{"compound": "NiCoZnO4", "space_group": "No. 74", "method": "PET-OMat-S (machine-learned potential)", "lowest optical phonon at the zone centre (negative if imaginary) [cm⁻¹]": -128.2}
{"compound": "HfSnO3", "space_group": "No. 148", "system": "-3% isotropic strain within the (0001) plane", "method": "PBE0@PBE", "computed band gap [eV]": 3.53}
{"compound": "FeVC", "space_group": "No. 156", "method": "SevenNet-0 (machine-learned potential)", "shear modulus (Hill average) [GPa]": 57.26, "Young's modulus (Hill average) [GPa]": 157.0, "elastic constant C11 [GPa]": 293.2, "elastic constant C12 [GPa]": 166.2, "elastic constant C13 [GPa]": 160.8, "elastic constant C33 [GPa]": 262.6}
{"compound": "VCdO3", "space_group": "No. 65", "method": "LDA+U", "computed band gap [eV]": 0.61}
{"compound": "Li4TiCO6", "space_group": "C2", "system": "-2% biaxial strain in the (001) plane", "method": "r²SCAN", "lattice constant a [Å]": 9.391, "lattice constant b [Å]": 5.277, "lattice constant c [Å]": 5.701, "density [g/cm³]": 2.588, "mean distance to the nearest neighbour [Å]": 1.650, "shortest distance from O to its first shell of neighbours [Å]": 1.271}
{"compound": "ordered Sc0.5In0.5N", "space_group": "No. 166", "system": "pressurized to 6 GPa", "method": "HSEsol", "computed band gap [eV]": 3.08}
{"compound": "ordered Mg0.4Zn0.6O", "space_group": "No. 44", "method": "MACE-MPA-0 (machine-learned potential)", "shear modulus (Hill average) [GPa]": 43.34, "Young's modulus (Hill average) [GPa]": 116.3}
{"compound": "BeMg", "space_group": "P-6m2", "system": "at 8 GPa", "method": "r2SCAN+D3(BJ)", "volume [Å³ per atom]": 13.4}
{"compound": "FeMnP2Te6", "system": "two-dimensional (2D) nanosheet", "method": "GGA-PBEsol", "mean distance to the nearest neighbour [Å]": 2.493, "height between the outermost atoms [Å]": 3.281, "lattice constant a [Å]": 6.657, "mean distance from the Te site to its first shell of neighbours [Å]": 2.533}
{"compound": "Au2CuSn3", "space_group": "C2/m", "system": "+1.5% biaxial strain in the (001) plane", "method": "GGA-PBE", "volume [Å³ per atom]": 22.6}
{"compound": "PtSSe", "system": "two-dimensional (2D) nanosheet, +3% equibiaxial in-plane strain", "method": "GGA-PBEsol", "energy relative to the unstrained cell [meV/atom]": 20.95, "mean in-plane stress, positive in tension [N/m]": 2.870}
{"compound": "MnLi2N2", "space_group": "No. 164", "system": "+0.75% strain applied along the [1-100] axis", "method": "r²SCAN", "lattice constant a [Å]": 3.016, "lattice constant c [Å]": 5.287, "density [g/cm³]": 3.877, "mean distance to the nearest neighbour [Å]": 1.946, "shortest distance from Li to its first shell of neighbours [Å]": 1.923, "longest distance from Li to its first shell of neighbours [Å]": 1.928}
{"compound": "SnNbSe2Te2", "space_group": "No. 10", "method": "GGA-PBE", "remark": "doubtful", "lattice constant a [Å]": 6.594}
{"compound": "P2O5", "space_group": "No. 43", "method": "r²SCAN", "remark": "doubtful", "hole mass (harmonic mean over directions) [m_e]": 4.921}
{"compound": "monoclinic ZrO2", "space_group": "No. 14", "system": "+1.6% isotropic strain within the (010) plane", "method": "GLLB-SC", "remark": "doubtful", "hole mass (harmonic mean over directions) [m_e]": 3.732}
{"compound": "TiSi", "space_group": "No. 225", "measured": "TiSi (orthorhombic, Pnma): formation enthalpy -39.2 kcal/mol", "method": "GGA-PBEsol", "formation energy [eV per atom]": -0.49}